{"formula": "hydroxylated monoclinic HfO2(-111), with 2.3 terminal OH, 2.3 bridging OH and 2.3 H2O per nm²", "case": "surface O atom (bonded to H and Hf, and to Mg of the adsorbate; 0.2 Å below the adsorbate-free surface's top heavy atom) beside the adsorbed product of the step O-H* + MgCp2 → O-Mg(C5H5)* + CpH, coverage 0.76 per nm²", "xc": "r2SCAN on r2SCAN+rVV10 geometries", "remark": "the product may have lower forms", "ground-state q_Bader(O) [e]": -1.39, "O Bader charge (core-hole state, incl. hole charge) [e]": -0.85}